Simulation summary

Crystal; Space group; Theory; Magnetic moment per atom [μB per atom]
CuSb₃₁O₄₈; P1; HSE06 hybrid DFT; 0.00